DFT results

Within HSE, rhombohedral Co3 U1 (R-3m, rhombohedral) ((0001) biaxial strain, ε = +1.5%) is found to have a near-Fermi-level density of states (DOS, window half-width ≈ 0.4 eV) of 0.763 states/eV per atom. Sb2OS2 (C2/m) was studied in MACE-MPA-0+D3(BJ) (machine-learned potential), where its formation energy from the elements equals -0.77 eV/atom. C5FeS5 (C2/c) was studied in rVV10, where its mh* (harmonic average over directions) equals 1.852 mₑ. Within HISS, rhombohedral Te6 Ti3 V1 (R-3, rhombohedral) is found to have a largest on-site spin moment of 2.772 μB. tetragonal Al2 Fe1 Ir2 Mn1 Ti2 (P-4m2, tetragonal) was studied in rVV10, where its formation energy from the elements equals -0.73 eV/atom. trigonal Al5 As4 In1 P2 (P3m1, trigonal) ((0001) biaxial strain, ε = -0.5%) was studied in DD-PBE0, where its calculated band gap equals 1.20 eV. Pt12Ni2Ru (I4/m) was studied in GGA-PBEsol, where its cell volume per atom equals 14.4 Å3/atom. Within SevenNet-0 (machine-learned potential), tetragonal Ge1 P4 Ti1 Zn2 (I-4, tetragonal) is found to have a cell volume per atom of 21.2 Å3/atom. orthorhombic Ba1 Ir1 K2 O5 (Immm, orthorhombic) ((001) biaxial strain, ε = +0.5%) was studied in MACE-MPA-0 (machine-learned potential), where its energy relative to the unstrained structure equals 0.405 meV per atom and its mean in-plane stress (negative in compression) equals 0.761 GPa. Within PET-OMat-S (machine-learned potential), tetragonal Co1 W8 (I4/mmm, tetragonal) is found to have a bulk modulus B of 266 GPa. Within GGA-PBEsol, double perovskite Ba2MgMoO6 is found to have a cell volume per atom of 13.0 Å3/atom. cubic LaAlO3 was studied in GGA-PBEsol, where its calculated density equals 6.622 g/cm^3, its mean nearest-neighbor separation equals 2.042 Å, its unit cell dimension a equals 3.771 Å and its mean distance between the aluminum site and the 6 closest atoms equals 1.886 Å. In experiments on it, a = 3.79 Å (E2_1 (perovskite type), listed as cubic, diffraction). In experiments on LaAlO3 (pseudocubic perovskite, R-3c), the density is 6.51 g/cm³ (single crystal, 298 K). monoclinic Ge5 Si7 (Cm, monoclinic) was studied in r2SCAN+rVV10, where its near-Fermi-level density of states (DOS, window half-width ≈ 0.4 eV) equals 0.310 states/eV per atom. IrPd2 (I4/mmm) was studied in HSE (remark: doubtful: it includes the strain energy of another functional's geometry), where its formation energy from the elements equals 0.15 eV/atom. Within DFT-LDA, triclinic La1 O12 Sc2 Y5 (P1, triclinic) (at p = 6 GPa) is found to have a calculated minimum direct band gap of 4.494 eV. orthorhombic C6H11NO2 (Pna21, orthorhombic) (at p = 6 GPa) was studied in HSE06+D3, where its calculated band gap equals 6.39 eV.